{"formula": "4H-SiC", "sg": "P6₃mc", "case": "Au_C, substitutional site 2b, coordination number 4 with Si ligands, mean bond length at the site 1.88 Å", "xc": "DD-RSH-CAM", "closest gold–silicon distance, charge state +3 [Å]": 2.31, "distance of the Au atom from the lattice site, charge +3 [Å]": 0.01, "closest gold–silicon distance, charge state +2 [Å]": 2.29, "distance of the Au atom from the lattice site, charge +2 [Å]": 0.13, "closest gold–silicon distance, charge state +1 [Å]": 2.25, "distance of the Au atom from the lattice site, charge +1 [Å]": 0.19}
{"formula": "GeSi3", "sg": "P-4m2", "case": "interstitial Au, an ordered alloy", "xc": "DD-RSH-CAM", "closest gold–silicon distance, charge state +1 [Å]": 2.42, "closest gold–silicon distance, charge state 0 [Å]": 2.46, "closest gold–silicon distance, charge state -1 [Å]": 2.30}